First-principles data

r²SCAN run on K2SICl3Br2 (Fmm2) (remark: doubtful) finished: m_h* (harmonic average over directions) = 0.995 m₀
TASK run on Sc3InBN5 (Imm2) finished: m_h* (harmonic average over directions) = 0.723 m₀
r²SCAN run on Na2Al2PoTe3 (Fmm2) (remark: doubtful) finished: m_h* (harmonic average over directions) = 0.490 m₀
PBEsol+D3(BJ) run on InHgKBr6 (P312) (remark: doubtful) finished: m_h* (harmonic average over directions) = 3.437 m₀
HLE16 run on Bi2BeKCs3 (R3m) finished: m_h* (harmonic average over directions) = 2.649 m₀
r²SCAN run on ordered Sr1.5Ca0.5NBr (R-3m) (remark: doubtful) finished: m_h* (harmonic average over directions) = 2.423 m₀
PBEsol run on Zn2HgTe3 (Imm2) finished: m_h* (harmonic average over directions) = 0.105 m₀, G_Hill = 20.24 GPa, Hill Young's modulus E_H = 53.14 GPa, VRH Poisson's ratio = 0.313, longitudinal acoustic velocity (polycrystalline average) = 3.351 km/s
LDA run on HfHgI6 (R-3) finished: m_h* (harmonic average over directions) = 0.502 m₀, G_Hill = 13.90 GPa, Hill Young's modulus E_H = 36.52 GPa, elastic stiffness constant C11 = 52.11 GPa, elastic stiffness constant C12 = 23.62 GPa
HISS+SOC run on Rb2Ca2SbBi (P4mm) (remark: doubtful) finished: m_h* (harmonic average over directions) = 1.012 m₀
OFR2 run on CaP4 (P21/c) finished: m_h* (harmonic average over directions) = 0.604 m₀
r²SCAN run on CuBaBSe3 (C2/m) (remark: doubtful) finished: m_h* (harmonic average over directions) = 0.745 m₀
vdW-DF3-opt2 run on ordered Sc0.5In0.25Al0.25N (R3m) finished: m_h* (harmonic average over directions) = 0.616 m₀
r²SCAN-L run on MgBaO2 (P4/nmm) (remark: doubtful) finished: m_h* (harmonic average over directions) = 1.588 m₀
SCAN run on Cd3BeS2Te2 (R3m) finished: m_h* (harmonic average over directions) = 0.281 m₀
rVV10 run on CdAt2 (P42/nmc) finished: m_h* (harmonic average over directions) = 0.319 m₀, G_Hill = 5.81 GPa, Hill Young's modulus E_H = 15.64 GPa, elastic stiffness constant C11 = 30.93 GPa, elastic stiffness constant C12 = 7.40 GPa
PBEsol run on Cs2La2ZnCdSe6 (Amm2) finished: m_h* (harmonic average over directions) = 0.615 m₀, G_Hill = 9.10 GPa, Hill Young's modulus E_H = 23.96 GPa, VRH Poisson's ratio = 0.317, longitudinal acoustic velocity (polycrystalline average) = 2.579 km/s